First-principles data

According to LAK on r2SCAN geometries, an O atom (bonded to 1 In, 1 Ga and 2 Zn; 3.32 Å from the defect) at an O vacancy (charge +2; the missing O was bonded to 2 In and 1 Zn; nearest metals In at 2.2 Å, Zn at 2.3 Å, In at 2.4 Å, Ga at 3.2 Å and In at 3.5 Å) in a-InGaZnO<sub>4</sub> (low density, 4.75 g/cc) (remark: such values missed their lab check; a learned potential made the glass; includes a lasting rearrangement of the glass) has a ¹⁷O NMR quadrupolar coupling parameter C_Q of 3.18 MHz.

According to rev-vdW-DF2//r2SCAN+rVV10, the reaction [C5H7O2]* + MoOCl4 → Cl* + [C5H7O2]MoOCl3* at a full inhibitor layer of acetylacetone (enol) (bound by Hacac → C5H7O2* + ½ H2; 2.7 per nm²) on clean W(110) surface (1.48 nm² periodic slab model) (remark: not checked against measurements; other bonds change too) has a ΔE, separated reactants → adsorbed products of -1.10 eV.

According to optB88-vdW//r2SCAN+rVV10, the reaction O-H* + MoCl5 → O-MoCl4* + HCl at a full inhibitor layer of acetylacetone (enol) (bound by Hacac + OH* → C5H7O2* + H2O; 3.3 per nm²), less one molecule per cell, on amorphous HfO<sub>2</sub> surface with an OH density of 6.7 nm⁻² (1.19 nm² periodic slab model) (remark: not checked against measurements; one patch of a glass that a learned potential made) has a transition-state energy relative to the separated reactants of -0.29 eV, a reaction barrier from the adsorbed state of 0.68 eV, a transition-state energy difference between the inhibited and uninhibited surfaces (inhibited − uninhibited, each at its best site) of 1.59 eV, a ΔE, separated reactants → adsorbed products of -1.35 eV and an overall reaction energy, separated reactants to separated products of -1.25 eV.

According to harmonic transition-state theory on RPBE//rev-vdW-DF2, Al(CH<sub>3</sub>)<sub>3</sub>* → Al(CH<sub>3</sub>)<sub>2</sub>* + CH<sub>3</sub>* on Mo(110) precovered with 5.3 Br atoms/nm² (periodic surface cell of 1.12 square nanometres) (remark: the layer rearranges into a higher form than its reference, and a lower one may exist; an adsorbed state may be short-lived; may be too fast, as any rise to the separated fragments isn't counted; the reactant is unbound in this method, so this means little) has a lg(k<sub>fwd</sub>/s⁻¹) at 200 °C of 10.4, a lg(k<sub>fwd</sub>/s⁻¹) at 300 °C of 10.8 and a lg(k<sub>fwd</sub>/s⁻¹) at 400 °C of 11.0.

According to rev-vdW-DF2//r2SCAN+rVV10, the reaction Ga(CH3)3(g) + H* → Ga(CH3)2* + CH4(g) (exchange with a surface group; the molecule's C atom bonds to the surface group's H atom, and the rest of the molecule stays on the surface) at a surface N atom on H-covered (000-1) surface of GaN (θ_H = 0.75 ML, cell area 1.05 nm²) (remark: not checked against measurements) has an energy barrier measured from the adsorbed state of 1.34 eV, a transition-state energy relative to the separated reactants of -0.18 eV and a reverse barrier from the adsorbed products of 0.87 eV.

At the r2SCAN+rVV10//rev-vdW-DF2 level, Al(CH<sub>2</sub>CHCH<sub>2</sub>)(N(CH<sub>3</sub>)<sub>2</sub>)(ads) → Al(CH<sub>2</sub>CHCH<sub>2</sub>)(ads) + N(CH<sub>3</sub>)<sub>2</sub>(ads) on CoAl(110) (Al/Co-terminated) (remark: this method puts whole depositions too far uphill; the slab's lower magnetic state isn't used) shows a ΔE<sub>rxn</sub> (species adsorbed separately) of 0.00 eV.

According to transition-state theory on ωB97M-V//r2SCAN+rVV10, the reaction Si-H* + SiH4 → Si-SiH3* + H2 on Si(100) (2×1) reconstructed surface with every dimer atom capped by one H (1.18 nm² surface unit cell, gas-phase pressure of 10 Pa) (remark: r2SCAN+rVV10 missed its lab check on sticking probabilities; with estimated vibrations) has a log10 of the net turnover frequency in s⁻¹ at 150 °C, neglecting competing reactions of -28.9, a log10 of the net turnover frequency in s⁻¹ at 250 °C, neglecting competing reactions of -22.9, a log10 of the net turnover frequency in s⁻¹ at 350 °C, neglecting competing reactions of -18.9 and a log10 of the net turnover frequency in s⁻¹ at 450 °C, neglecting competing reactions of -15.9.

According to DD-PBE0 + transition-state theory with r2SCAN prefactors, O vacancy in amorphous Ga–Zn–O with a cation ratio Ga:Zn of 1:2 (sample #1, 156 atoms) (remark: a learned potential made the glass; not checked against measurements) has a log D (base 10, D in cm²/s) at 100 °C with E<sub>F</sub> pinned at the CBM and trapping in the 0 charge state of -35.9, a log D (base 10, D in cm²/s) at 200 °C with E<sub>F</sub> pinned at the CBM and trapping in the 0 charge state of -28.1, a log D (base 10, D in cm²/s) at 300 °C with E<sub>F</sub> pinned at the CBM and trapping in the 0 charge state of -23.0 and a log D (base 10, D in cm²/s) at 400 °C with E<sub>F</sub> pinned at the CBM and trapping in the 0 charge state of -19.5.

According to r2SCAN meta-GGA, Si<sub>3</sub>N<sub>4</sub> (space group P6<sub>3</sub>/m) (β-Si<sub>3</sub>N<sub>4</sub> structure, (11-20)[0001] shear, other stress components relaxed) has a strain perpendicular to the slip plane at a shear strain of 21% of -0.1 %, a strain perpendicular to the slip plane at a shear strain of 24.5% of 0.0 %, a strain perpendicular to the slip plane at a shear strain of 26.2% of 0.1 % and a strain perpendicular to the slip plane at a shear strain of 28% of 0.4 %.

At the rev-vdW-DF2//r2SCAN+rVV10 level, the reaction SiH4(g) → SiH3* + H* (dissociative adsorption; SiH3 goes to the In adatom and H to the In rest atom) at an adatom and the nearest rest atom (bare In and bare In) on clean InN(0001)-2×2 with In adatoms (1.30 nm² cell) (remark: r2SCAN+rVV10 missed its lab check on barriers; its electronic state is in doubt; other bonds change too) shows a transition-state energy relative to the separated reactants of -0.05 eV.

At the r2SCAN+rVV10 level, the band of the antisymmetric Si-O stretch of O bonded to two Si (one mode per cell) at the reacting site after the step O-H* + Si(nPr)Cl3 → O-Si(nPr)Cl2* + HCl on Q³ α-cristobalite SiO<sub>2</sub>(101) surface (4.9 SiOH nm⁻²) (slab model with a cell area of 1.6 nm²) (remark: the product may have lower forms) shows a mean length of the bonds involved in the stretch of 1.622 Å and a bond-parallel Cartesian force constant k<sub>∥</sub> between the two bonded atoms of 25.9 eV/Å².

At the r2SCAN+rVV10 level, P21/c Hf<sub>0.5</sub>Zr<sub>0.5</sub>O<sub>2</sub> with 6.25% of the cations replaced by Al, charge-balanced by O vacancies at 1.56% site concentration (film constrained in plane to the (111) net of the polar phase, biaxially strained by +1%, own lowest-energy orientation, alloy modeled by one Hf<sub>15</sub>Zr<sub>15</sub>Al<sub>2</sub>O<sub>63</sub> SQS) (remark: not checked against measurements; the monoclinic phase is strongly distorted) shows a smallest pseudocubic lattice constant of 5.050 Å, an intermediate pseudocubic lattice parameter of 5.172 Å and a longest pseudocubic lattice constant of 5.362 Å.

According to PBE0-D3(BJ)//ωB97X-D3(BJ), the gas-phase dissociative electron attachment e⁻ + ZrCpMe2 → ZrCpMe + CH3⁻ (remark: not checked against measurements) has a thermodynamic energy threshold E<sub>thr</sub> at 0 K of 2.97 eV.

According to scalar-relativistic PBE0, an isolated system of one neutral ruthenium atom and one neutral barium atom (lowest-energy electronic solution found, vs. two non-interacting atoms) (remark: not checked against measurements) has a pair interaction energy at an interatomic distance of 0.35 Å of 9052.5 eV, a pair interaction energy at an interatomic distance of 0.4 Å of 6259.9 eV, a pair interaction energy at an interatomic distance of 0.45 Å of 4520.0 eV, a pair interaction energy at an interatomic distance of 0.5 Å of 3347.3 eV, a pair interaction energy at an interatomic distance of 0.6 Å of 1892.8 eV and a pair interaction energy at an interatomic distance of 0.7 Å of 1092.8 eV.

At the PBEsol with a finer k-mesh on r2SCAN+rVV10 geometries level, the short-circuited TiN(111)/wz-Zn<sub>0.67</sub>Mg<sub>0.33</sub>O(0001)/TiN(111) heterostructure with each electrode terminated by its N plane (8-cation-plane alloy slab with ordered zigzag chains of the minor cation, TiN in the NaCl structure epitaxially strained to the slab, atomically abrupt contacts, no domain walls) (remark: the same calculation in r2SCAN+rVV10 missed its lab check; the electrode is strained by up to 6.1%; an electrode reconstructed; a band edge is near the Fermi level in r2SCAN+rVV10, so carriers may spill into the film; includes any change in the interface's bonding) shows an n-type Schottky barrier for P away from the electrode relative to P toward it of -0.70 eV.

At the r2SCAN meta-GGA level, yttrium-doped wurtzite Al<sub>0.75</sub>Sc<sub>0.25</sub>N (16.7% of cation sites) ((0001)-oriented film at +2% biaxial strain, single Al<sub>28</sub>Sc<sub>12</sub>Y<sub>8</sub>N<sub>48</sub> special quasirandom structure) (remark: the same calculation in r2SCAN+rVV10 missed its lab check) shows a thickness-mode electromechanical coupling coefficient kt² of 27.1 %.

At the r2SCAN+rVV10 with HSE06 band edges level, Cu incorporated on the W sublattice in 2H-WS<sub>2</sub> (remark: less sure for a partly filled d or f shell; a lower state may be missing; this method missed its lab check) shows a charge-state transition level (-1/-2) referenced to the VBM of 1.19 eV and a charge-state transition level (-1/-2) under the CBM of 0.39 eV.

At the r2SCAN+rVV10 level, a free-standing (011) film of 8 cation layers cut from polar orthorhombic (Pca21) Hf0.5Zr0.5O2 (polar axis c, Hf and Zr in alternate planes, at -1.5% biaxial strain, with 1 × (OH⁻ added on the positive face and H⁺ added on the negative face) per 36 Å² cell) (remark: not checked against measurements; rough, as the bare film leaves this phase) shows a reaction energy relative to the bare film per pair of charges added to the surfaces, with uptake of H<sub>2</sub>O (negative if favorable) of -1.172 eV.

According to TASK, interstitial H near the interface of SiO2 on Si(001) under 1.5% biaxial tension (8.2 Å into the Si from interface 1, bonded to 2 Si at charge +1, bonded to 1 Si at charge -1) (remark: one site in one model; a metastable level in HSE06; the same calculation in HSE06 missed its lab check) has an ε(+1/0) − E<sub>VBM</sub>, Si of 0.50 eV and an ε(0/-1) − E<sub>VBM</sub>, Si of 0.56 eV.

At the r2SCAN meta-GGA level, an O atom (bonded to 2 In, 1 Ga and 1 Zn; 3.31 Å from the defect) at an O vacancy holding one H (charge +1; as H on metal; the missing O was bonded to 2 In and 1 Zn; nearest metals Zn at 1.8 Å, In at 2.0 Å, In at 2.3 Å, In at 3.3 Å and Zn at 3.5 Å) in a-InGaZnO (In:Ga:Zn = 2:1:3) (remark: not checked against measurements; a learned potential made the glass; without the cell's charged background, about 0.2 eV higher per unit of positive charge; with the core hole its sign may differ) shows an initial-state O 1s binding energy relative to the average for oxygen in the defect-free film of 0.35 eV and a change in the atom's initial-state O 1s binding energy on introducing the defect of 0.05 eV.

At the HISS level, a Se vacancy with added F near the interface of amorphous HfO2 on monolayer WSe2 (defect depth 1.6 Å from interface 1, host monolayer WSe<sub>2</sub>) (remark: one site in one model; not checked against measurements) shows an E<sub>b</sub>(F) at constant q = 0 (vs. free F atom, E<sub>b</sub> > 0 means bound) of 4.15 eV and a binding energy (positive if bound) relative to a free F atom (Fermi level at the VBM of monolayer WSe2) of 4.88 eV.

According to RPBE ΔSCF on r2SCAN+rVV10 geometries, a surface Al atom (bonded to 6 Ni and 4 Al, and to Cl of the adsorbate; level with the adsorbate-free surface's top heavy atom; one of 2 alike) beside reacted SiMe2Cl2 (split into C2H6ClSi (on Al and Ni) and Cl (on Al and Ni)) on bare NiAl(110) (coverage 1.08 per nm²) (remark: its lab check passed, but had no case like this; other products may be lower) has an Al 2p3/2 core-level shift with respect to the substrate line of 0.46 eV.

According to r2SCAN meta-GGA, an O vacancy in monoclinic ZrO<sub>2</sub> (space group P2<sub>1</sub>/c) (charge 0, on the O site with 4 Zr at 2.15 to 2.27 Å, atom: Zr with 6 O at 2.05 to 2.26 Å, 2.2 Å from the defect) (remark: the vacancy's electrons may be shared out unevenly) has a QTAIM atomic charge of Zr in the ground state of 2.06 e and a shift in the QTAIM atomic charge of Zr from its value in the defect-free crystal of -0.60 e.

At the r2SCAN+rVV10 level, wurtzite GaN with Y on 41.7% of the cation sites (stress-free, one quasi-random Ga28Y20N48 cell) shows an effective coordination number (ECN) of Ga of 3.9, an average bond length of Ga of 1.981 Å, an effective coordination number (ECN) of Y of 4.0, an average bond length of Y of 2.236 Å, an effective coordination number (ECN) of N of 3.6 and an average bond length of N of 2.048 Å.